Calculated properties

interstitial O2 molecule in amorphous In-Ga-Zn oxide (In:Ga:Zn = 1:1:4), in the configuration beside a void that for defect charge 0 is triplet-state O2, one oxygen atom having a 2.48 Å bond to zinc and the other no bond to a metal by DD-PBE0 (remark: a learned potential made the glass; not checked against measurements, and a related check on crystals missed; one site in one model) → effective correlation energy U 0.18 eV
O vacancy near the interface of a SiO2 layer on the polar faces of GaN, a-SiO2/GaN(000-1) N-face, interface 2, 4.8 Å into the a-SiO2, site bonded to 2 Si by HISS (remark: one site in one model; a nearby site is lower; a lower state of another sort isn't counted; the same calculation in HSE06 missed its lab check) → U_eff (q = +1) -0.46 eV
O_i point defect near the interface of a-HfO2 on a-InGaZn4O7, amorphous HfO2 layer, 1.2 Å away from interface 1, bonded to 2 oxygen when the charge is +2, and to 2 hafnium and 1 zinc when it is -2 by TASK (remark: one site in one model; the defect moves or rebonds away from this site; its depth differs with its charge; the same calculation in HSE06 missed its lab check) → U_eff (q = +1) -0.79 eV
near-interface O vacancy in interface model 2 of SiO2 on Si(001), 2-coordinated site (all Si) in amorphous SiO2, 5.2 Å away from interface 1 by r2SCAN (remark: one site in one model; the same calculation in HSE06 missed its lab check) → U_eff (q = +1) -2.10 eV
peroxide defect formed by hole self-trapping (charge state +2) in amorphous In-Ga-Zn-O (In:Ga:Zn = 2:3:1), on atoms within a few Å of an O site at the top of the valence band, originally bonded to Ga at 1.79 Å, In at 2.06 Å by HSE06 (relaxed in HSE06) (remark: a learned potential made the glass; not checked against measurements, and a related check on crystals missed; one site in one model; includes a lasting rearrangement of the glass) → effective correlation energy U -0.87 eV
a-In-Ga-O (In:Ga = 2:1) containing an O_i defect, site hosting a peroxo group at defect charge 0, one O having In neighbors at 2.26 and 2.35 Å, its partner Ga at 1.93 Å and In at 2.21 and 2.40 Å by r2SCAN (remark: a learned potential made the glass; not checked against measurements, and a related check on crystals missed; a single hole may be bound too weakly; one site in one model; includes a lasting rearrangement of the glass) → effective correlation energy U 0.00 eV
N_O defect in a-In-Ga-Zn-O with a cation ratio of In:Ga:Zn = 4:2:3, parent site O, CN = 4: Zn (1.94 Å), In (2.12, 2.24, 2.28 Å) by r2SCAN (remark: a learned potential made the glass; not checked against measurements, and a related check on crystals missed; a single hole may be bound too weakly; one site in one model) → effective correlation energy U 0.03 eV
Ga vacancy near the interface of Al2O3 on GaN(0001), GaN side of interface 1, the Ga-face (0001) of GaN facing Al2O3, 0.8 Å in, 3 N and 1 O neighbours by r2SCAN (remark: one site in one model; the defect moves or rebonds away from this site; includes a wider rearrangement of the stack; not converged with the cell's size; the same calculation in HSE06 missed its lab check) → U_eff (q = +3) 1.29 eV, U_eff (q = +2) 0.50 eV
self-trapped holes (a peroxide at charge +2) in amorphous In-Ga-Zn oxide (In:Ga:Zn = 3:2:1), on atoms within a few Å of an O site at the top of the valence band, originally bonded to Ga at 1.96 Å, Zn at 1.97 Å, Zn at 2.04 Å, In at 2.32 Å by r2SCAN (remark: a learned potential made the glass; not checked against measurements, and a related check on crystals missed; a single hole may be bound too weakly; one site in one model) → effective correlation energy U -0.09 eV
Si vacancy near the interface of coherently strained Si0.5Ge0.5 on a Si(001) substrate, 0.7 Å on the Si side of interface 1, site with 1 Ge and 3 Si bonded neighbours by HISS (remark: one site in one model; a nearby site is lower; a lower state of another sort isn't counted; the same calculation in HSE06 missed its lab check) → U_eff (q = +1) 0.28 eV
H_i point defect near the interface of a-Al2O3 on a-InGa3Zn2O8, 2.4 Å deep in the amorphous Al2O3 measured from interface #2, number of bonds: 1 to O for charge +1 e, 2 to Al for charge -1 e by r2SCAN (remark: one site in one model; the same calculation in HSE06 missed its lab check) → U_eff (q = 0) -3.16 eV
a-In-Zn-O (In:Zn = 5:1) containing an O_i defect, at a site where it relaxes in charge state 0 to a peroxide ion, with O–In bonds of 2.12 and 2.19 Å on one O and 2.18 and 2.42 Å on the other by HSE06 (remark: a learned potential made the glass; not checked against measurements, and a related check on crystals missed; a single hole may be bound too weakly; one site in one model) → effective correlation energy U -1.05 eV
an O vacancy near the interface of Al2O3 on 4H-SiC(0001), 1.8 Å into the amorphous Al2O3 from interface 2, the C face, (000-1), of 4H-SiC against Al2O3, at a site bonded to 3 Al by r2SCAN (remark: one site in one model; the same calculation in HSE06 missed its lab check) → U_eff (q = 0) 1.24 eV
O-vacancy center near the interface of a nitrided SiO2 gate dielectric on polar-oriented 4H-SiC, Si-face 4H-SiC(0001) with nitrided SiO2, site bonded to 2 Si in the amorphous SiO2, 3.9 Å from interface 1 by r2SCAN (remark: one site in one model; the same calculation in HSE06 missed its lab check) → U_eff (q = 0) 3.38 eV
N_O defect in a-In-Ga-Zn-O with a cation ratio of In:Ga:Zn = 1:1:2, O site coordinated by one Ga (1.92 Å), two Zn (1.94, 2.03 Å) and one In (2.20 Å) in the pristine host by HSE06 (relaxed in HSE06) (remark: a learned potential made the glass; not checked against measurements, and a related check on crystals missed; one site in one model) → effective correlation energy U -0.11 eV
self-trapped holes (a peroxide at charge +2) in amorphous Ga-Zn oxide (Ga:Zn = 2:1), on atoms within a few Å of an O site at the top of the valence band, originally bonded to Ga at 1.82 Å, Zn at 1.90 Å, Zn at 1.94 Å by r2SCAN (remark: a learned potential made the glass; not checked against measurements, and a related check on crystals missed; a single hole may be bound too weakly; one site in one model; a lower form of another sort isn't counted; the holes would rather be in the valence band) → effective correlation energy U -0.76 eV
self-trapped holes (a peroxide at charge +2) in amorphous In-Ga-Zn oxide (In:Ga:Zn = 5:1:6), on atoms within a few Å of an O site at the top of the valence band, originally bonded to Zn at 1.96 Å, Zn at 1.98 Å, Zn at 2.00 Å, In at 2.15 Å by HSE06 (relaxed in HSE06) (remark: a learned potential made the glass; not checked against measurements, and a related check on crystals missed; one site in one model; includes a lasting rearrangement of the glass; a lower form of another sort isn't counted) → effective correlation energy U -1.02 eV
N on O's site in amorphous InGaZnO4 (cooled at 3 K/ps), at an O site originally bonded to Ga at 1.84 Å, Ga at 1.86 Å, In at 2.20 Å by HISS (remark: a learned potential made the glass; not checked against measurements, and a related check on crystals missed; a single hole may be bound too weakly; one site in one model; includes a lasting rearrangement of the glass) → effective correlation energy U 0.54 eV
a-In-Zn-O (In:Zn = 1:3) containing an O_i defect, at a site where it rests at charge 0 as a peroxide ion, with O bonded to Zn at 1.98 Å, In at 2.13 Å, and O bonded to Zn at 1.95 Å, Zn at 2.16 Å, Zn at 2.19 Å by r2SCAN (remark: a learned potential made the glass; not checked against measurements, and a related check on crystals missed; a single hole may be bound too weakly; one site in one model) → effective correlation energy U 0.25 eV
Ga dangling bond back-bonded to three N atoms near the Al2O3/Al0.25Ga0.75N(0001) interface, 0.8 Å deep in Al0.25Ga0.75N, interface 1, Ga-face (0001) Al0.25Ga0.75N/Al2O3 by r2SCAN (remark: one site in one model; the same calculation in HSE06 failed its lab check on Si and SiC) → U_eff (q = 0) 0.51 eV
an interstitial O2 molecule in amorphous In-Ga-Zn oxide (In:Ga:Zn = 1:2:1), at a site beside a void where it rests at charge 0 as a triplet O2 molecule, with O bonded to no metal, and O bonded to Zn at 2.32 Å by r2SCAN (remark: a learned potential made the glass; not checked against measurements, and a related check on crystals missed; one site in one model) → effective correlation energy U 0.31 eV
oxygen vacancy near the a-SiO2/a-InGaZnO4 interface, 4-coordinated site (all Zn) in amorphous InGaZnO4, 4.3 Å away from interface 2 by TASK (remark: one site in one model; a nearby site is lower; a lower state of another sort isn't counted; includes a wider rearrangement of the stack; not converged with the cell's size; a lower structure may be missing; the same calculation in HSE06 missed its lab check) → U_eff (q = +1) -0.75 eV
N_O in amorphous In-Ga oxide (In:Ga = 3:1), at an O position whose bonds to In were 2.15, 2.16, 2.17 and 2.21 Å long before the defect was created by r2SCAN (remark: a learned potential made the glass; not checked against measurements, and a related check on crystals missed; a single hole may be bound too weakly; one site in one model; includes a lasting rearrangement of the glass) → effective correlation energy U 0.16 eV
•Si≡O3 defect near the interface of SiO2 on Si-strained Si0.75Ge0.25(110), d_int = 4.3 Å (in a-SiO2, from interface #2) by HISS (remark: one site in one model; the same calculation in HSE06 missed its lab check) → U_eff (q = 0) 1.31 eV